Simulation summary

HSE06 gives ZrTi$_3$O$_8$ (C2/c) a theoretical energy band gap of 3.98 eV.

r²SCAN+rVV10 predicts that a (010)-oriented surface of Mg$_2$MnN$_2$ (Immm) has a specific surface energy of 1.29 J m-2.

r2SCAN gives Co$_2$RhPt (Cmcm) a mass density of 13.34 g/cm³, a formation energy ΔE$_{cp}$ relative to the most competing phases of -7 meV atom⁻¹, a cohesive energy of 5.22 eV per atom and a Fermi-level density of states of 0.53 per eV per atom.

PET-MAD, on structures that it relaxed and DFT didn't predicts that the (001) surface of In5Bi3O (I4/mcm) (remark: on the In side of (001), with the saddle 0.28 eV below the gas) has a H$_2$O dissociation barrier starting from the gas-phase molecule, with energies and relaxed structures from a machine-learned interatomic potential of 0.00 eV.

r²SCAN+rVV10 gives La4Os2Si2SbO2Br (P4/nmm) a mass density of 7.94 g/cm³, a formation energy ΔE$_{cp}$ relative to the most competing phases of 38 meV atom⁻¹, a cohesive energy of 6.38 eV per atom and a Fermi-level density of states of 0.25 per eV per atom.

r2SCAN predicts that BaPt8HgSi8 (P4/m) has a bulk modulus K of 141 GPa.

r2SCAN predicts that a (331)-oriented surface of LiRuAl$_2$ (Fm-3m) has a specific surface energy of 1.48 J m-2.

PBEsol gives Ti$_2$CrCo$_3$Sb$_3$ (Imm2) a bulk modulus K of 151 GPa.